* sapphire (aluminum oxide), W at an interstitial site, most stable geometry for each charge state: HSE (remark: the same atoms are lower as another defect; a doubtful state; the supercell may bias an open shell's anisotropy; not checked against measurements) defect level E(+4/+2) − Ev, hydrostatic strain with ΔV/V₀ = -1.5% 3.225 eV, defect level E(+4/+2) − Ev, hydrostatic strain with ΔV/V₀ = +1.5% 3.321 eV, defect level E(+4/+2) − Ev, (001) biaxial strain of -2% 3.139 eV, defect level E(+4/+2) − Ev, (001) biaxial strain of +2% 3.171 eV, thermodynamic transition level (+4/+2) relative to the valence band maximum, uniaxial stress along [100] giving -1% strain, energetically preferred orientation 3.250 eV, thermodynamic transition level (+4/+2) relative to the valence band maximum, uniaxial stress along [100] giving +1% strain, energetically preferred orientation 3.255 eV
* silicon, Re at an interstitial site, most stable geometry for each charge state: HSE defect level E(+1/0) − Ev, hydrostatic strain with ΔV/V₀ = -1.5% 0.757 eV, defect level E(+1/0) − Ev, hydrostatic strain with ΔV/V₀ = +1.5% 0.790 eV, defect level E(+1/0) − Ev, (001) biaxial strain of -2% 0.630 eV, defect level E(+1/0) − Ev, (001) biaxial strain of +2% 0.619 eV, Fermi level above EV at which the stable charge state changes between +1 and 0, at -1% strain under uniaxial stress along [110] 0.691 eV, Fermi level above EV at which the stable charge state changes between +1 and 0, at +1% strain under uniaxial stress along [110] 0.739 eV
* β-silicon nitride (space group P6₃/m), Mg at the Si position, most stable geometry for each charge state: HSE (remark: the supercell may bias an open shell's anisotropy; not checked against measurements) defect level E(-1/-2) − Ev, hydrostatic strain with ΔV/V₀ = -1.5% 1.406 eV, defect level E(-1/-2) − Ev, hydrostatic strain with ΔV/V₀ = +1.5% 1.397 eV, defect level E(-1/-2) − Ev, (001) biaxial strain of -2% 1.319 eV, defect level E(-1/-2) − Ev, (001) biaxial strain of +2% 1.503 eV, thermodynamic transition level (-1/-2) relative to the valence band maximum, uniaxial stress along [100] giving -1% strain, energetically preferred orientation 1.398 eV, thermodynamic transition level (-1/-2) relative to the valence band maximum, uniaxial stress along [100] giving +1% strain, energetically preferred orientation 1.418 eV
* beta-Ga2O3 (space group C2/m), C on O's site next to F on O's site, in its lowest form at each charge: HSE (remark: its two charges lie on unlike sites or axes; not checked against measurements) defect level E(+1/-1) − Ev, hydrostatic strain with ΔV/V₀ = -1.5% 3.176 eV, defect level E(+1/-1) − Ev, hydrostatic strain with ΔV/V₀ = +1.5% 3.094 eV, defect level E(+1/-1) − Ev, (001) biaxial strain of -2% 3.077 eV, defect level E(+1/-1) − Ev, (001) biaxial strain of +2% 3.090 eV, Fermi level above EV at which the stable charge state changes between +1 and -1, at -1% strain under uniaxial stress along [100] 3.123 eV, Fermi level above EV at which the stable charge state changes between +1 and -1, at +1% strain under uniaxial stress along [100] 3.143 eV
* monoclinic hafnia, O–Ti defect pair (Oᵢ–Ti_Hf), most stable geometry for each charge state: HSE (remark: the supercell may bias an open shell's anisotropy; not checked against measurements) defect level E(+1/0) − Ev, hydrostatic strain with ΔV/V₀ = -1.5% 1.131 eV, defect level E(+1/0) − Ev, hydrostatic strain with ΔV/V₀ = +1.5% 1.329 eV, defect level E(+1/0) − Ev, (001) biaxial strain of -2% 1.260 eV, defect level E(+1/0) − Ev, (001) biaxial strain of +2% 1.290 eV, Fermi level above EV at which the stable charge state changes between +1 and 0, at -1% strain under uniaxial stress along [100] 1.181 eV, Fermi level above EV at which the stable charge state changes between +1 and 0, at +1% strain under uniaxial stress along [100] 1.292 eV
* cubic boron nitride, Cu at the B position, most stable geometry for each charge state: HSE (remark: not checked against measurements) defect level E(-1/-2) − Ev, hydrostatic strain with ΔV/V₀ = -1.5% 3.802 eV, defect level E(-1/-2) − Ev, hydrostatic strain with ΔV/V₀ = +1.5% 3.745 eV, thermodynamic transition level -1/-2 above the valence band edge for -2% biaxial strain on (001), in the most stable defect orientation 3.795 eV, thermodynamic transition level -1/-2 above the valence band edge for +2% biaxial strain on (001), in the most stable defect orientation 3.660 eV, thermodynamic transition level (-1/-2) relative to the valence band maximum, uniaxial stress along [110] giving -1% strain, energetically preferred orientation 3.773 eV, thermodynamic transition level (-1/-2) relative to the valence band maximum, uniaxial stress along [110] giving +1% strain, energetically preferred orientation 3.748 eV
* bixbyite In2O3 (space group Ia-3), interstitial O next to interstitial O, in its lowest form at each charge: HSE (remark: the pair may not be bound; the supercell may bias an open shell's anisotropy; not checked against measurements) defect level E(+2/+1) − Ev, hydrostatic strain with ΔV/V₀ = -1.5% 0.695 eV, defect level E(+2/+1) − Ev, hydrostatic strain with ΔV/V₀ = +1.5% 0.693 eV, thermodynamic transition level +2/+1 above the valence band edge for -2% biaxial strain on (001), in the most stable defect orientation 0.802 eV, thermodynamic transition level +2/+1 above the valence band edge for +2% biaxial strain on (001), in the most stable defect orientation 0.719 eV, thermodynamic transition level (+2/+1) relative to the valence band maximum, uniaxial stress along [110] giving -1% strain, energetically preferred orientation 0.695 eV, thermodynamic transition level (+2/+1) relative to the valence band maximum, uniaxial stress along [110] giving +1% strain, energetically preferred orientation 0.687 eV
* 4H-silicon carbide (space group P6₃mc), vacancy–N defect pair (v_Si–N_C), most stable geometry for each charge state: HSE (remark: its two charges lie on unlike sites or axes; not checked against measurements) defect level E(0/-1) − Ev, hydrostatic strain with ΔV/V₀ = -1.5% 1.474 eV, defect level E(0/-1) − Ev, hydrostatic strain with ΔV/V₀ = +1.5% 1.498 eV, defect level E(0/-1) − Ev, (001) biaxial strain of -2% 1.618 eV, defect level E(0/-1) − Ev, (001) biaxial strain of +2% 1.221 eV, thermodynamic transition level (0/-1) relative to the valence band maximum, uniaxial stress along [100] giving -1% strain, energetically preferred orientation 1.419 eV, thermodynamic transition level (0/-1) relative to the valence band maximum, uniaxial stress along [100] giving +1% strain, energetically preferred orientation 1.406 eV